Calculated properties

With PET-MAD-S 1.6 (machine-learned potential), we obtain for Sc4InN5 [R-3m] a single-crystal elastic constant C44 of 126.6 GPa, a Hill-averaged Poisson ratio of 0.206, a longitudinal sound velocity vl (polycrystalline) of 8.592 km/s, a S-wave velocity of the polycrystalline material of 5.227 km/s and an elastic-constant Debye temperature TD of 761.4 K.

Calculations on InGaNAs [R3m] with PET-OMat-S (machine-learned potential) yield a single-crystal elastic constant C44 of 26.00 GPa.